{"compound": "aqueous-phase [MoCl(OH)(H2O)4]+", "system": "octahedral quartet, three unpaired electrons", "method": "B3LYP-D4/C-PCM with 12 explicit outer waters", "⟨d(Mo–Cl)⟩ [Å]": 2.432, "d_avg(Mo–OH) [Å]": 2.058, "average Mo–O distance to the coordinated water molecules [Å]": 2.184, "hydrogen-bond number NHB (donor: solute, acceptor: outer waters)": 8, "number of HOH···solute hydrogen bonds from the outer waters": 5}
{"compound": "monoanion [MoOCl(OH)3(H2O)]⁻ in water solution", "system": "doublet state, octahedral geometry", "method": "B3LYP-D4/C-PCM with 12 explicit outer waters", "⟨d(Mo–Cl)⟩ [Å]": 2.490, "average Mo–O distance to the oxo ligands [Å]": 1.687, "d_avg(Mo–OH) [Å]": 1.985, "average Mo–O distance to the coordinated water molecules [Å]": 2.478, "hydrogen-bond number NHB (donor: solute, acceptor: outer waters)": 4, "number of HOH···solute hydrogen bonds from the outer waters": 7}
{"compound": "aqueous-phase [MoCl2(H2O)4]+", "system": "octahedral quartet, three unpaired electrons", "method": "B3LYP-D4/C-PCM with 12 explicit outer waters", "⟨d(Mo–Cl)⟩ [Å]": 2.463, "average Mo–O distance to the coordinated water molecules [Å]": 2.152, "hydrogen-bond number NHB (donor: solute, acceptor: outer waters)": 8, "number of HOH···solute hydrogen bonds from the outer waters": 4}